Calculated properties

Task: estimate the PBEsol+D3(BJ) result for a (100) slab of cadmium(II) oxide (I4/m) (9.0 Å film).
Answer: ionisation energy 4.86 eV